Mo/Cu(100) (single adatom) was studied in PBEsol (remark: the same calculation in r2SCAN+rVV10 missed its lab check on barriers), where its minimum activation energy for surface diffusion by hopping equals 0.580 eV and its E$_{a}$ (exchange mechanism, adatom with surface atom) equals 0.758 eV.
Off-center O on the Si site in pentatitanium trisilicide (P6$_{3}$/mcm, no. 193) was studied in RPBE + defect scattering theory (remark: not checked against measurements; only the initial slope, as a whole at.% may add far less), where its Δρ$_{0}$,avg/c in the dilute limit equals 50.2 μΩ cm per at.%.
The etch step (*O)SiF3 + CF4(g) → *OCF3 + SiF4(g) (CF4 breaking the last Si-O back bond; once the site has reacted with 2 HF) on amorphous SiO2 with 4.1 OH per nm² (at the Si that starts bonded to F at 1.56, F at 1.57, F at 1.57 and O at 1.60 Å, whose 1.60 Å bond breaks, 1.45 nm² cell) was studied in HSE06-D3(BJ)//r2SCAN+rVV10 (remark: one patch of a glass that a learned potential made; one site of one small amorphous model; the surface is metastable, as it has a lower form), where its computed initial thin-slab band gap including surface states equals 7.52 eV, its E$_{HOMO}$ (slab, before reaction, vs. vacuum) equals -9.15 eV, its slab LUMO energy vs. vacuum before the reaction step equals -1.62 eV, its computed thin-slab band gap including surface states at the transition state equals 3.58 eV, its computed electronic band gap of the thin slab model at the end of the step, including surface states, with any evolved gas removed equals 7.54 eV and its highest occupied energy level of the slab relative to vacuum after the reaction step and removal of any gaseous product equals -9.29 eV.
A surface O atom (bonded to 2 H and Zr; donating 2 H bonds to O; 0.6 Å above the adsorbate-free surface's top heavy atom) beside reacted HCOOH (split into CHO2 (on Zr) and H (on O)) on hydroxylated monoclinic ZrO$_{2}$ ($\bar{1}$11) facet with 4.5 μ-OH groups per nm² (areal coverage of 0.75 per square nanometer) was studied in HSE06 ΔSCF on r2SCAN+rVV10 geometries (remark: its lab check passed, but had no case like this; other products may be lower), where its O 1s XPS binding energy referred to the vacuum level of the surface before adsorption and calibrated to a single measured peak equals 537.98 eV and its XPS chemical shift of O 1s from the substrate component equals 3.35 eV.